Q: What does transition-state theory on rev-vdW-DF2//r2SCAN+rVV10 give for the reaction O-H* + Ir(acac)3 → O-Ir(acac)2* + Hacac (Ir(acac)3 = tris(acetylacetonato)iridium) at a full inhibitor layer of (dimethylamino)trimethylsilane (bound by SiMe3(NMe2) + H* → SiC3H9* + C2H7N; 2.8 per nm²) on amorphous SiO2 surface bearing 4.1 OH groups per nm² (1.45 nm² cell, gas at 10 Pa) (remark: not checked against measurements; crowded by its periodic images; from a constrained structure, not a true saddle; one patch of a glass that a learned potential made; the slab has a lower form; with estimated vibrations)?
A: The Arrhenius E_a of the reaction from the adsorbed state at 250 °C is 5.00 eV and the common logarithm of the forward reaction rate coefficient (per second, from the adsorbed state) at 250 °C is -37.7.

Q: What does transition-state theory on optB88-vdW//r2SCAN+rVV10 give for the reaction Ru(dmbd)(CO)2* + H2 → Ru(dmbd)(CO)2(H2) (which leaves the surface) on β-Si3N4(0001) with 6.0 OH and 6.0 NH per nm², carrying the product of Ru(dmbd)(CO)3 → Ru(dmbd)(CO)2* + CO (1.50 nm² cell, gas at 10 Pa) (remark: not checked against measurements; the saddle may be that of another motion; the slab has a lower form)?
A: The Arrhenius E_a of the reaction from the adsorbed state at 250 °C is 0.48 eV, the common logarithm of the forward reaction rate coefficient (per second, from the adsorbed state) at 250 °C is 7.8, the log10 k_r (reverse reaction, k_r in s⁻¹) at 250 °C is 9.3 and the decadic logarithm of the reaction probability per incident molecule at 250 °C is -4.8.